DFT results

Rb2H2Te (C2/c), (010) facet, 8.9 Å slab by DFT (r2SCAN) -> theoretical smallest direct gap 2.673 eV
K2HOCl (P21/m), (100) facet, 12.1 Å slab by HISS -> theoretical smallest direct gap 5.681 eV
LaBiO2Se (P21/m), (010) facet, 6.1 Å slab by DFT (r2SCAN) -> theoretical smallest direct gap 2.422 eV
Sr2InNbO6 (P21/c) by hybrid DFT (HSE06) -> theoretical smallest direct gap 5.502 eV
Ba2AuO2Br (R-3m), (11-20) facet, 6.4 Å slab by hybrid DFT (HSE06) -> theoretical smallest direct gap 2.939 eV
Rb2TiCl4Br2 (I4/mmm), (101) facet, 11.7 Å slab by HISS -> theoretical smallest direct gap 3.778 eV
Ba2AuP, (110) film, about 8 Å thick (on the ordered crystal's own axes), with As for the outermost P by hybrid DFT (HSE06) -> theoretical smallest direct gap 0.681 eV
MgS2 (R-3m), (11-20) facet, 7.9 Å slab by HSE06@PBE -> theoretical smallest direct gap 2.349 eV
Ag2TeO3 (P21/c), (001) surface, 7.2 Å film by hybrid DFT (HSE06) -> theoretical smallest direct gap 3.446 eV
Mg2Pb2Se3Te (P1), (010) facet, 8.3 Å slab by HISS+SOC -> theoretical smallest direct gap 1.861 eV
In5GaSe3S3 (Cm), sheet, 2 layers by HSE06+D3 -> theoretical smallest direct gap 2.097 eV
ScSbSe2Te (Cm) by HSE06+D3(BJ) -> theoretical smallest direct gap 1.040 eV